amorphous In-Ga-Zn-O (In:Ga:Zn = 1:1:2), O vacancy (charge +1; the missing O was bonded to 2 Ga and 1 Zn; nearest metals Ga at 1.9 Å, Zn at 2.3 Å, Ga at 2.4 Å, Zn at 3.1 Å and Ga at 3.5 Å); HSE06 on r2SCAN geometries (remark: not checked against measurements; a learned potential made the glass; this form is never the stable one in HSE06); rms width of the whole ESR spectrum from In, Ga and H hyperfine coupling 81.7 mT; overall ESR hyperfine broadening from In, Ga and H nuclei (standard deviation σ, single dominant nucleus excluded) 7.1 mT; spin participation ratio (as a fraction of a cell of about 160 atoms) 0.039